DFT results

Formula & Space group & System & Theory & Remark & Result \\
\hline
Co2NiGa & P4/mmm, tetragonal & ↑↓↑↓ spin order & DFT-LDA & - & theoretical bandgap energy 0.00 eV \\
Ag5Cu2Au & Amm2 & - & r2SCAN meta-GGA & - & E_form 0.04 eV/atom \\
SrHOI & C2/m, monoclinic & in the unit cell of SrHOBr & PBE0-1/3 & - & theoretical Eg (direct) 6.885 eV \\
Ni3Fe3Cu2 & Cmmm & - & r2SCAN meta-GGA & - & magnetic moment 1.36 μB per atom \\
YPd2Zn & P63/mmc, hexagonal & - & WC & - & DOS within ~0.2 eV of EF 0.464 states/eV per atom \\
GaCoF6 & R-3, rhombohedral & under 7.5 GPa & PET-OMat-S (machine-learned potential) & - & volume per atom 10.3 Å³ per atom \\
MoFeGaC & P-3m1, trigonal & - & DFT (PBEsol) & - & E_form -0.15 eV/atom \\
HfMo2Mn & F-43m, cubic & - & vdW-DF-C09 & - & theoretical bandgap energy 0.00 eV \\
W4MoGe3 & I4/mcm, tetragonal & - & r2SCAN meta-GGA & - & volume per atom 15.1 Å³ per atom \\
Ga4NP2As & Pmm2, orthorhombic & - & r2SCAN meta-GGA & - & volumetric mass density 4.886 g/cm^3; average nearest-neighbor distance 2.177 angstrom; a-axis length 3.727 angstrom; unit-cell edge length b 7.525 angstrom; unit-cell parameter c 5.208 angstrom; average distance from the Ga site to its first coordination shell 2.234 angstrom \\
PbZn4Se5 & I4/mmm, tetragonal & - & GAM & - & theoretical bandgap energy 0.00 eV \\
Sr2AgCd & P21/m & - & PET-OMat-S (machine-learned potential) & - & compression modulus 24 GPa \\
SrAg2Pt & Cmcm & - & r2SCAN meta-GGA & - & E_form -0.38 eV/atom \\
Se2S & C2, monoclinic & - & TASK & doubtful & electron effective mass m* 1.17 mₑ \\
Pb4GaTaO8 & Cmmm, orthorhombic & - & DFT (PBEsol) & - & volume per atom 14.2 Å³ per atom \\
In2Al3As4Sb & Imm2, orthorhombic & - & MS2 & doubtful: it includes the strain energy of another functional's geometry & E_form -0.37 eV/atom \\
CuPt2IrAl4 & Cmmm & - & r2SCAN meta-GGA & - & volume per atom 13.8 Å³ per atom \\
CuWSe4 & P2/c, monoclinic & - & HSE12 & - & theoretical bandgap energy 0.00 eV \\
CsNa2AsSe4 & I-42m, tetragonal & in the unit cell of CsNa2SbSe4 & DFT (PBEsol) & - & Hill shear modulus 7.53 GPa; VRH Young's modulus 19.40 GPa; stiffness matrix element C11 31.89 GPa; stiffness matrix element C12 13.02 GPa; stiffness matrix element C13 8.36 GPa \\
Pt2Ni9Ge & I4/mmm, tetragonal & I4/mmm configuration, 67% heteroatomic pairs & DFT (PBEsol) & - & magnetic moment 0.32 μB per atom \\
Sr2CoPO6 & Fm-3m, cubic & - & r2SCAN meta-GGA & - & E_form -2.36 eV/atom \\
BaCo2Ge & P63/mmc & at 1.5 GPa & TM & doubtful & magnetic moment 0.70 μB per atom \\
HgZn4Te5 & R3m & -1% uniaxial strain along [0001] & HSE06 hybrid DFT & - & theoretical Eg (direct) 1.341 eV \\
Cs3MnO4 & I-42m, tetragonal & in the unit cell of Cs3ReO4 & HSE06 hybrid DFT & doubtful & hole effective mass (harmonic mean over directions) 5.995 mₑ \\